Computed values

Within r2SCAN with half a core hole, an O atom (neighbours Ga at 1.84 Å (which has 4 O), In at 2.07 Å (5 O), In at 2.16 Å (6 O)) in amorphous In-Ga oxide (In:Ga = 1:2) (defect-free, quenched sample 7, 1 eV broadening, energy scale calibrated to ZnO's measured peak) (remark: such values missed their lab check; a learned potential made the glass) is found to have an oxygen K-edge XAS onset (0.25 Mb cross-section threshold) of 531.92 eV, an O K-edge XAS intensity-weighted average energy (IWAE, 528–548 eV) of 538.75 eV, an O K-edge NEXAFS peak position (1st of 3) of 534.2 eV, a position of the 2nd of 3 oxygen K-edge absorption peaks of 537.6 eV and an E_peak (O K-edge absorption, peak 3 of 3) of 539.4 eV.
polar orthorhombic (Pca21) HfO2 with Tb on 6.25% of the cation sites and compensating vacancies on 1.56% of the O sites (stress-free, one quasi-random Hf30Tb2O63 cell, uniform polarization reversal with the polar and spacer layers swapping roles) was studied in r2SCAN+rVV10 (remark: not checked against measurements), where its reaction energy of polarization switching, E_final − E_initial, without dopant rearrangement equals 17.7 meV per formula unit and its ½ΔP on switching, c-axis component equals 49.4 μC/cm².
Within DD-r2SCAN, a nearest-neighbor P_Si–Sn_Si pair in quartz (silica) (space group P3_221, no. 154) (in its lowest form at each charge) (remark: the supercell may bias an open shell's anisotropy; not checked against measurements) is found to have a slope of the defect formation energy versus biaxial strain in the (001) plane (tensile positive) for charge state 0 of -33 meV/%, a dE_f/dε for uniaxial stress ∥ [100] (ε > 0 in tension, q = 0, min. over orientations) of -42 meV/% and a strain sensitivity of the defect formation energy under [100] uniaxial tensile stress, signed maximum over orientations (q = 0) of 18 meV/%.
Within HSE06 on r2SCAN geometries, Ti_Si at the Si core of the 30° Shockley partial dislocation in silicon carbide (space group F-43m, no. 216) (Burgers vector 1/6⟨112⟩, line along ⟨110⟩, glide plane (111), core structure: glide set, with its core atoms paired along the line, one defect per 12.3 Å of line) (remark: the same calculation in r2SCAN missed its lab check in Si) is found to have a dislocation binding energy for a Fermi level 0.77 eV above the valence band maximum, positive if attractive of 0.82 eV and a dislocation binding energy for a Fermi level 2.23 eV above the valence band maximum, positive if attractive of 0.64 eV.
Within HSE06 on r2SCAN geometries, an O atom (bonded to 1 In, 2 Ga and 1 Zn; 3.70 Å from the defect) at an O vacancy (charge +2; the missing O was bonded to 2 Ga and 1 Zn; nearest metals Ga at 2.5 Å, Zn at 2.7 Å, Ga at 2.7 Å, Ga at 2.9 Å and Ga at 3.1 Å) in amorphous oxide with a metal composition of In:Ga:Zn = 1:2:1 (remark: such values missed their lab check; a learned potential made the glass) is found to have an electric quadrupole coupling constant C_Q of the O-17 nucleus of 1.51 MHz.
N migration toward the Al-terminated (110) face of Al3Ti from below (1.4 N atoms/nm², from its most stable site up to 2.15 Å deep to that on the surface) was studied in RPBE on rescaled rev-vdW-DF2 geometries (remark: not checked against measurements), where its overall energy barrier without zero-point correction equals 0.94 eV.
Within r2SCAN with a full core hole, an O atom (neighbours Zn at 1.95 Å (which has 4 O), Ga at 1.97 Å (4 O), Zn at 2.00 Å (4 O), Ga at 2.01 Å (4 O); 2.06 Å from the defect) at an O vacancy (charge +2; the missing O was bonded to 1 Ga and 2 Zn; nearest metals Ga at 1.8 Å, Zn at 2.1 Å, Zn at 2.2 Å, Ga at 3.2 Å and Zn at 3.5 Å) in amorphous Ga-Zn-O with Ga:Zn = 1:1 (1 eV broadening, energy scale calibrated to ZnO's measured peak) (remark: not checked against measurements; a learned potential made the glass) is found to have a cross section at the 1st of 2 maxima in the O K-edge NEXAFS spectrum of 1.58 Mb and a cross section at the 2nd of 2 maxima in the O K-edge NEXAFS of 1.25 Mb.
Within ωB97M-V//ωB97X-D3(BJ), the gas-phase protolysis MgCp2 + HI → MgCpI + CpH is found to have an enthalpy of reaction at 298 K of -50.4 kJ mol⁻¹, a Gibbs free energy change for the reaction at 100 °C and 1 bar of -62.1 kJ mol⁻¹, a Gibbs free energy change for the reaction at 200 °C and 1 bar of -65.2 kJ mol⁻¹, a Gibbs free energy change for the reaction at 300 °C and 1 bar of -68.1 kJ mol⁻¹ and a Gibbs free energy change for the reaction at 400 °C and 1 bar of -70.9 kJ mol⁻¹.
the bimolecular gas-phase exchange SiHBr3 + AlH3 → SiH2Br2 + AlH2Br was studied in ωB97M-V//ωB97X-D3(BJ), where its κ_Eckart (highest TS, 100 °C) equals 1, its κ_Eckart (highest TS, 200 °C) equals 1, its κ_Eckart (highest TS, 300 °C) equals 1 and its κ_Eckart (highest TS, 400 °C) equals 1.
A nearest-neighbor La_Zr–Sc_Zr pair in monoclinic zirconium dioxide (space group P2_1/c, no. 14) (charge -1, spin 1/2, about C1 symmetry, nucleus: Zr with 7 O at 2.02 to 2.37 Å, 2.09 Å from the atom with the most spin) was studied in DD-PBE0 on HSE06 geometries (remark: this charge is never the stable one; the isotropic part lacks core polarization), where its Zr-91 spin-dipolar hyperfine constant A_dip (A∥ = A_iso + 2A_dip) equals -0.64 MHz.
Within r2SCAN + a Boltzmann size-effect model, CoPtO2 (space group R-3m) ((11-20) top surface, current in that plane and perpendicular to [1-100], single crystal with fully diffuse surfaces) (remark: not checked against measurements; its bulk resistivity comes from a calculation that missed its lab check) is found to have a thin-film resistivity at 295 K and 5 nm thickness of 78200 μΩ·cm, a thin-film resistivity at 295 K and 10 nm thickness of 41900 μΩ·cm and a thin-film resistivity at 295 K and 20 nm thickness of 23300 μΩ·cm.
the reaction Zr(CH3O)(MeCp)2(CH3)* → Zr(MeCp)2(CH3)* + CH3O* on Al-terminated D023-ZrAl3(110) was studied in harmonic transition-state theory on RPBE//rev-vdW-DF2 (remark: the barrier may be too low, as DFT didn't follow the whole path), where its log10 of the reverse rate constant in s⁻¹ at 300 °C, per site at unit coverages equals 1.3 and its log10 of the reaction probability per gas-surface collision at 300 °C equals -16.4.
Cl occupying an interstitial site at a ⟨100⟩ dislocation of edge character in molybdenum (space group Im-3m, no. 229) (Burgers vector ⟨100⟩, line along ⟨011⟩, glide plane (011), one defect per 8.9 Å of line) was studied in r2SCAN on PBEsol geometries (remark: this method missed its lab check in other metals), where its defect–dislocation binding energy, positive for attraction equals 6.59 eV.
Zr diffusion along the Σ11 [1-10] symmetric tilt boundary with a (113) boundary plane in fcc Rh was studied in r2SCAN (remark: this method missed its lab check), where its Arrhenius activation energy for diffusion along [1-10], including any point-defect formation term equals 2.43 eV, its Arrhenius activation energy for diffusion along [33-2], including any point-defect formation term equals 3.17 eV, its change in diffusion activation energy from bulk to boundary (direction of lowest activation energy) equals -1.04 eV and its Qgb,min − Q_bulk + E_seg equals -1.32 eV.
Within PBE0-D3(BJ)//ωB97X-D3(BJ), the exit-channel complex of the gas-phase TiHF3 + SiH4 → TiH2F2 + SiH3F ligand exchange (singlet) (remark: not checked against measurements) is found to have a relative enthalpy at 298 K (vs. separated reactants) of 65.5 kJ mol⁻¹.
Within PBEsol, a single O adatom on clean InAs(110) (remark: the same calculation in r2SCAN+rVV10 missed its lab check on barriers; the saddle lies beneath the surface) is found to have a hopping diffusion barrier E_hop along the lowest-barrier direction of 1.456 eV and a surface migration energy by the hopping mechanism, second easiest direction of 1.569 eV.
Within r2SCAN+rVV10, the etch step F(g) → F (on its neighbour Si), with none of the surface's bonds parted (the first reaction of F• near the Si-Si dimer bond of (*Si)2(*SiI)SiI) on mono-I-terminated Si(100)-(2×1) (one I bonded to each dimer atom) (1.18 nm² cell) (remark: this method missed its lab check on barriers; a barrierless path may exist; a higher saddle may lie on the way; another bond may react more easily; includes the strain of a crowded layer; its electronic state is in doubt; semilocal DFT tends to lower or remove radicals' barriers; the etchant has already bound at the start; the path was followed in a higher electronic state; the saddle may be that of another motion) is found to have an activation energy from the initial state of 0.46 eV.
The 9 non-hydroxyl O atoms (those within 4 Å of the defect) at interstitial H (charge -1; as a hydroxyl; nearest metals In at 2.5 Å, Ga at 2.6 Å, In at 2.6 Å, In at 2.7 Å and In at 3.3 Å) in amorphous In-Ga-O with In:Ga = 2:1 was studied in r2SCAN (remark: not checked against measurements; a learned potential made the glass; metals trap two of the electrons, and in HSE06 such forms are almost never as stable as charge +1; without the cell's charged background, about 0.2 eV higher per unit of positive charge), where its site-averaged initial-state O 1s CLBE shift relative to the same sites without the defect equals -0.18 eV.
Within r2SCAN on HSE06 geometries, Mg on Al's site next to a vacancy of Al in wurtzite AlN (space group P63mc) (charge -1, spin 3/2, about Cs symmetry, nucleus: Al with 4 N at 1.87 to 1.89 Å, 3.74 Å from the atom with the most spin, mean of 2 alike) (remark: the isotropic part lacks core polarization) is found to have a ²⁷Al isotropic hyperfine coupling constant of -8.89 MHz and a ²⁷Al dipolar hyperfine coupling b (A∥ = a_iso + 2b) of 0.29 MHz.
Within r2SCAN ΔSCF on r2SCAN+rVV10 geometries, a C atom (in C4H12NSi; bonded to 3 H and N; one of 2 alike) of reacted SiMe2(NMe2)2 (split into C4H12NSi (on Al and O) and C2H6N (on Al)) on bare α-Al2O3(0001) (coverage 0.73 per nm²) (remark: not checked against measurements; other products may be lower) is found to have a C 1s core-level shift with respect to C bound to 3 H and N in gaseous bis(dimethylamino)dimethylsilane of -0.13 eV.
Within RPBE at r2SCAN's lattice, a nearest-neighbor F_i–O_i pair in zincblende Si0.5Ge0.5 (space group F-43m, no. 216) (an ordered alloy, charge +1, Cs symmetry, local vibrational mode: the highest of 5, mainly a stretch of Si-O) is found to have an ω_harm (64-site cell, 1 k-point) of 912 1/cm.
the CsCl-type NiAl(110) / 7 atomic planes of N-terminated rock-salt TaN(111) / CsCl-type NiAl(110) junction (listed from the bottom up, matched at 8:11:8 surface cells, strained by up to 2.4%, each crystal's close-packed rows turned from the last one's by 8° then 8°) was studied in PBEsol (remark: the same calculation in r2SCAN missed its lab check; an idealized interface; a layer is distorted or partly rebuilt; counted to the lower form of the bare face), where its Wad at the lower NiAl/TaN interface equals 1.61 J/m².
Within PBEsol on rescaled r2SCAN geometries, a F_i center in cobalt disilicide (space group Fm-3m, no. 225) (under 1 bar of F2, if no compound forms) (remark: not checked against measurements; beyond the dilute limit, so only a formal value) is found to have a log₁₀ solubility of F (F/host atomic ratio) at 100 °C of 4.6, a log₁₀ solubility of F (F/host atomic ratio) at 400 °C of 1.3 and a log₁₀ solubility of F (F/host atomic ratio) at 800 °C of -0.1.
Within HSE06 on r2SCAN geometries, a Ga atom (bonded to 4 O; 2.74 Å from the defect) at interstitial H (charge -1; as a hydroxyl; nearest metals Zn at 2.3 Å, Zn at 2.5 Å, Ga at 2.6 Å, Ga at 2.6 Å and Zn at 2.7 Å) in amorphous oxide with a metal composition of In:Ga:Zn = 1:3:6 (remark: such values missed their lab check; a learned potential made the glass; it may ionize in a larger cell; metals trap two of the electrons, and in HSE06 such forms are almost never as stable as charge +1; the sign means little, as η is near 1) is found to have a ⁷¹Ga quadrupole coupling constant (C_Q) of -9.0 MHz.
an O vacancy near the interface of SiO2 on relaxed Si0.25Ge0.75(001) (0.0 Å into the amorphous SiO2 from interface 1, at a site bonded to 2 Si) was studied in HSE06 (remark: one site in one model; shallow levels aren't counted), where its defect charge q stable over the whole Si0.25Ge0.75 bandgap equals 0.00 e.
Within r2SCAN, interstitial Pt in amorphous Al2O3 (charge 0, mean over cells) (remark: a learned potential made the glass) is found to have a Bader charge of Pt at the migration saddle point of -0.49 e, a total magnetic moment at the transition state of migration of 0.0 μ_B, a distance from Pt to its nearest atom at the transition state of migration of 2.04 Å and an elastic strain energy of the glass network at the migration transition state of 3.50 eV.
gaseous Zn(dmae) (name: (2-dimethylaminoethoxo)zinc) was studied in binary-encounter-Bethe (BEB) theory on Hartree-Fock orbitals with an ωB97M-V threshold (remark: this method missed its lab check), where its peak electron-impact total ionization cross section (TICS) equals 16.4 Å².
Within RPBE on r2SCAN+rVV10 geometries, a shorted capacitor of polar (Pca21) Hf0.5Zr0.5O2 (001) between Mo(110) electrodes (8 cation planes thick, ordered alloy, bcc Mo strained to fit the film, abrupt single-domain model, polarization counted from cubic fluorite, with W in place of all the outermost cations and 1 O added for each outermost cation at its top interface, polarized toward the top interface) (remark: not checked against measurements) is found to have a Φn(top interface) − Φn(stoichiometric top interface) of 0.04 eV.
Within rev-vdW-DF2, the elementary step CH2CHCH2* → CH2CHCH* + H* on the Al/Cu-terminated θ-CuAl2(101) surface (remark: not checked against measurements; the surface itself rearranges) is found to have a reaction energy with each species adsorbed separately of 0.24 eV.
La migration by the vacancy mechanism in TiSi2 (space group Cmcm) (on Si's site, paired with a vacancy of Si, axes a < c < b, rich limits set by the pure elements or spontaneous vacancies, ignoring other compounds) was studied in optB86b-vdW on r2SCAN geometries (remark: the same calculation in r2SCAN missed its lab check; diffusion in real samples may be far faster), where its activation energy of diffusion with equilibrium vacancies, Ti-rich equals -0.06 eV and its activation energy of diffusion with equilibrium vacancies, Si-rich equals 0.79 eV.
Within transition-state theory with Eckart tunneling on PW6B95-D3(BJ)//ωB97X-D3(BJ), the reaction of GaH2(CH3) with H2 to form GaH3 and CH4 in the gas phase (remark: the same calculation in ωB97M-V missed its lab check on rates) is found to have a log₁₀ of the rate coefficient in cm³ molecule⁻¹ s⁻¹ at 100 °C in the high-pressure limit of -29.8, a log₁₀ of the rate coefficient in cm³ molecule⁻¹ s⁻¹ at 200 °C in the high-pressure limit of -26.3, a log₁₀ of the rate coefficient in cm³ molecule⁻¹ s⁻¹ at 300 °C in the high-pressure limit of -23.9 and a log₁₀ of the rate coefficient in cm³ molecule⁻¹ s⁻¹ at 400 °C in the high-pressure limit of -22.1.
Within r2SCAN+rVV10, the band of the O-H stretch of OH bonded to Al (one mode per cell) at the reacting site after the step O-AlMe(OiPr)* + H2O → O-Al(OH)(OiPr)* + CH4 (earlier: AlMe2(OiPr) monomer binds at O-H and loses Me as CH4) on InGaZnO4 (amorphous, surface OH: 6.9 nm⁻²) (1.2 nm² cell) (remark: one small patch, and a learned potential made the glass; the product may have lower forms) is found to have an average length of the bonds undergoing the stretching vibration of 0.955 Å and a Cartesian force constant of the bonded pair projected onto the bond axis of 52.8 eV/Å².